Task: estimate the DFT-r2SCAN result for a neutral O vacancy (on the site with bonds of Al 1.80, Al 1.94, Al 2.00, Al 2.00 Å) in Al2O3 (θ-phase, charge 0) (remark: this method missed its lab check).
Answer: defect formation energy (reference: ½ O2, isolated molecule) 7.30 eV

Task: estimate the CCSD(T) embedded in RPA+ result for a neutral V_F center in rocksalt RbF (q = 0, unpaired electrons: 1) (remark: not checked against measurements).
Answer: defect formation energy (reference: ½ F2, isolated molecule) 6.54 eV

Task: estimate the DFT-r2SCAN result for a Schottky pair of positive- and negative-ion vacancies in rocksalt KI.
Answer: formation energy for non-interacting defects with full formal charges 2.01 eV

Task: estimate the CCSD(T) embedded in RPA+ result for a neutral V_Cl center in rocksalt LiCl (q = 0, unpaired electrons: 1) (remark: this method missed its lab check).
Answer: defect formation energy (reference: ½ Cl2, isolated molecule) 5.26 eV

Q: What does DFT-HSE06 give for a Schottky pair of positive- and negative-ion vacancies in rocksalt NaI?
A: The formation energy for non-interacting defects with full formal charges is 1.48 eV.

Q: What does RPA+ on HSE06's orbitals give for a Schottky pair in CsF (rock-salt)?
A: The formation energy for non-interacting defects with full formal charges is 1.87 eV.

Q: What does DFT-r2SCAN give for a Schottky pair of positive- and negative-ion vacancies in rocksalt MgO (remark: not checked against measurements)?
A: The formation energy for non-interacting defects with full formal charges is 6.85 eV.

Task: estimate the RPA+ on r2SCAN's orbitals result for a neutral V_O center in α-quartz GeO2 (q = 0) (remark: this method missed its lab check).
Answer: defect formation energy (reference: ½ O2, isolated molecule) 3.59 eV